formula & system & theory & remark & result \\
\hline
symmetric Σ13(510)[001] tilt boundary in an fcc aluminum bicrystal & - & LAK + Landauer transport & the same calculation in r2SCAN missed its lab check & RA 0.307 fΩ m²; mean electron reflection probability 30.5 %; Landauer–Büttiker conductance per unit area 0.9938 ×10¹⁵ S/m² \\
the MnP-type NiSi(010) / 7 S atoms per nm² / MnP-type NiSi(010) junction & listed from the bottom up, close-packed rows parallel & LAK + Landauer transport & the same calculation in r2SCAN missed its lab check on sharp joins of pure metals; an idealized interface & RA 3.17 fΩ m²; mean electron reflection probability 63.7 %; Landauer–Büttiker conductance per unit area 0.2011 ×10¹⁵ S/m² \\
C40 VSi2(0001) / 4 atomic planes of hcp Ru(0001) / C40 VSi2(0001) junction & stack given from the bottom up, 1/3/1 in-plane cell matching, maximum strain 2.2%, parallel close-packed rows & PBEsol + Landauer transport & the same calculation in r2SCAN missed its lab check on sharp joins of pure metals; an idealized interface & RA 4.33 fΩ m²; mean electron reflection probability 64.2 %; Landauer–Büttiker conductance per unit area 0.1481 ×10¹⁵ S/m² \\
the fcc Cu(111) / D022 Al3Ta(112) junction & listed from the bottom up, matched at 15:3 surface cells, strained by up to 2.4%, each crystal's close-packed rows turned from the last one's by 11° & LAK + Landauer transport & the same calculation in r2SCAN missed its lab check on sharp joins of pure metals; an idealized interface; sensitive to the cell, as the crystal has few channels & RA 6.04 fΩ m²; average electron reflection coefficient, incident from the bottom Cu 91.0 %; mean electron reflection probability, upper Al$_3$Ta side 29.9 %; Landauer–Büttiker conductance per unit area 0.1001 ×10¹⁵ S/m² \\
fcc Ir(111)/hcp Ru(0001) (2 atomic layers)/fcc Ir(111) stack & bottom layer first, strain ≤ 0.4%, close-packed directions parallel, both leads aligned & r²SCAN + Landauer transport & this method missed its lab check on sharp joins of pure metals; an idealized interface & RA 0.298 fΩ m²; mean electron reflection probability 36.1 %; Landauer–Büttiker conductance per unit area 1.214 ×10¹⁵ S/m² \\
the asymmetric 52.2° grain boundary (5 -11 3)/(-5 -9 7) (Σ31) in CsCl-type RhAl & - & PBEsol + Landauer transport & the same calculation in r2SCAN missed its lab check on pure metals' clean boundaries; may depend on the cell's size; a form of nearly equal energy has another resistance; may not be converged & RA 4.59 fΩ m²; 1 − T̄ for electrons incident from the (5 $\bar{1}$1 3) grain (T̄ = mean transmission probability) 67.2 %; 1 − T̄ for electrons incident from the ($\bar{5}$ $\bar{9}$ 7) grain (T̄ = mean transmission probability) 66.1 %; Landauer–Büttiker conductance per unit area 0.1453 ×10¹⁵ S/m² \\
the (33-62) twin boundary in WC-type TaN & - & LDA + Landauer transport & the same calculation in r2SCAN missed its lab check on pure metals' clean boundaries; sensitive to the cell, as the crystal has few channels; its magnetic state is unsure & RA 41.3 fΩ m²; mean electron reflection probability 65.4 %; Landauer–Büttiker conductance per unit area 0.01582 ×10¹⁵ S/m² \\
Σ11 (441)/(-2-25)[1-10] asymmetric tilt grain boundary in fcc Cu & - & LAK + Landauer transport & the same calculation in r2SCAN missed its lab check; a lower structure may exist; may depend on the cell's size; the boundary changed form in its last relaxation & RA 0.169 fΩ m²; 1 − T̄ for electrons incident from the (441) grain (T̄ = mean transmission probability) 17.3 %; 1 − T̄ for electrons incident from the ($\bar{2}$$\bar{2}$5) grain (T̄ = mean transmission probability) 15.1 %; Landauer–Büttiker conductance per unit area 0.9605 ×10¹⁵ S/m² \\
Mo-terminated A15 Mo3Al(001) / 8.2 F atoms per nm² / AlMo2-terminated A15 Mo3Al(001) junction & listed in order from bottom to top, close-packed rows aligned in plane & r²SCAN + Landauer transport & this method missed its lab check on sharp joins of pure metals; an idealized interface; it has moments that may be an artifact; a lower structure may exist & RA 3.18 fΩ m²; mean electron reflection probability 64.2 %; Landauer–Büttiker conductance per unit area 0.2020 ×10¹⁵ S/m² \\
hcp Ru(0001) / D022 Al3Hf(112) junction & stack given from the bottom upwards, 14:3 matched surface cells, coherency strain up to 2.9%, azimuthal misorientation 25° between successive crystals' close-packed rows & r²SCAN + Landauer transport & this method missed its lab check on sharp joins of pure metals; an idealized interface & RA 2.37 fΩ m²; average electron reflection coefficient, incident from the bottom Ru 84.1 %; mean electron reflection probability, upper Al$_3$Hf side 43.0 %; Landauer–Büttiker conductance per unit area 0.2685 ×10¹⁵ S/m² \\
Al-rich APB in CsCl-structure RuAl, boundary plane (1 1 1), APB vector 1/2[1 $\bar{1}$ 1] & - & LAK + Landauer transport & the same calculation in r2SCAN missed its lab check on pure metals' clean boundaries & RA 1.48 fΩ m²; mean electron reflection probability 67.2 %; Landauer–Büttiker conductance per unit area 0.4556 ×10¹⁵ S/m² \\
a fault with a vector of about [0.43 -0.36 0.5], which began as the Al-rich antiphase boundary on (2 1 0) with displacement vector 1/2[1 -1 1] in CsCl-type IrAl & - & PBEsol + Landauer transport & the same calculation in r2SCAN missed its lab check on pure metals' clean boundaries; it slid to another displacement vector as it relaxed & RA 4.21 fΩ m²; mean electron reflection probability 58.1 %; Landauer–Büttiker conductance per unit area 0.1380 ×10¹⁵ S/m² \\